Simulation summary

HISS gives Mg8Au2Cu4AlGa (P2/m) (remark: doubtful: the cell and its end members may not have kept one structure) an alloy formation enthalpy from the R3̄m parent compounds Mg₄AuCu₂Ga and Mg₄AuCu₂Al of -0.527 meV per atom.